With optB86b-vdW, we obtain for monolayer H-MoTe2 on a polar monolayer of CuInP2S6 (√3×√3 on 1×1 cells, rotated by 30°, the polar layer strained to fit, the polar layer's dipole towards H-MoTe2, which lies on its side with the Cu) (remark: not checked against measurements) a valence band offset (H-MoTe2's edge minus the polar layer's) of 0.864 eV, a valence band edge of H-MoTe2 relative to the vacuum below the polar layer of -5.602 eV, a conduction band offset (H-MoTe2's edge minus the polar layer's) of 0.194 eV and a conduction band edge of H-MoTe2 relative to the vacuum below the polar layer of -4.442 eV.
Calculations on Si (Fd-3m, cubic) (under a constant hydrostatic pressure of 8 GPa, in shear on (111) along [11-2], other stresses relaxed, stress and strain counted from the hydrostatic state) with PBEsol (remark: not checked against measurements) yield a theoretical shear strength at the first true-stress peak of 5.21 GPa and a critical engineering shear strain at the stress peak of 21 %.
With r2SCAN+rVV10, we obtain for the reaction O-H* + ZrCl4 → O-ZrCl3* + HCl at a full inhibitor layer of (dimethylamino)trimethylsilane (bound by SiMe3(NMe2) + H* → SiC3H9* + C2H7N; 2.8 per nm²) on amorphous SiO2 with 4.1 OH per nm² (1.45 nm² cell) (remark: one patch of a glass that a learned potential made; the slab has a lower form) a q_B(reacting O, TS) from Bader charge analysis of -1.47 e, a q_B(reacting H, TS) from Bader charge analysis of 0.46 e, a q_B(reacting Zr, TS) from Bader charge analysis of 2.50 e and a q_B(reacting Cl, TS) from Bader charge analysis of -0.49 e.
With r2SCAN+rVV10, we obtain for a Si atom (in ClH3NSi; bonded to H, N and Cl, and to N of the surface) of the adsorbed product of the step N-SiHCl2* + NH3 → N-SiHCl(NH2)* + HCl (earlier: SiHCl3 binds at N-H and loses Cl as HCl) on NH2/NH-terminated β-Si3N4(0001) with 6.0 NH2 nm⁻² and 6.0 NH nm⁻² (coverage 0.67 per nm²) (remark: the product may have lower forms) an interatomic distance between bonded Si and H atoms of 1.48 Å, an interatomic distance between bonded Si and N atoms of 1.71 Å, an interatomic distance between bonded Si and Cl atoms of 2.09 Å, a Si–N bond length to the surface of 1.68 Å and a z coordinate relative to the highest non-hydrogen atom of the slab without adsorbate of 1.6 Å.
With optB88-vdW//rev-vdW-DF2, we obtain for CH2CCH(a) → CHCCH(a) + H(a) on the Mo(321) facet (remark: not checked against measurements) a reaction energy with each species adsorbed separately of -0.39 eV.
Calculations on the gas-phase reaction GaF3(CO) → GaF3 + CO with a collision-limit estimate on r2SCAN-D4//PBE0-D3(BJ) (remark: not checked against measurements) yield a log10 of the upper limit to the high-pressure-limit rate constant (s⁻¹) at 200 °C of 10.8, a log10 of the upper limit to the high-pressure-limit rate constant (s⁻¹) at 300 °C of 11.8 and a log10 of the upper limit to the high-pressure-limit rate constant (s⁻¹) at 400 °C of 12.5.
Calculations on a-In-Ga-O (In:Ga = 1:5) containing an F_i defect (Fermi level at the conduction band minimum, against ½F2) with DD-PBE0 (remark: a learned potential made the glass; not checked against measurements) yield a site-to-site standard deviation of the formation energy in charge state -1 of 0.25 eV.
With r2SCAN-D4//ωB97X-D3(BJ), we obtain for dissociative electron ionisation of an isolated MoF3Cl2 molecule giving neutral MoF2Cl2, F⁺ and 2 outgoing electrons (remark: not checked against measurements) a thermodynamic threshold energy at 0 K of 21.51 eV.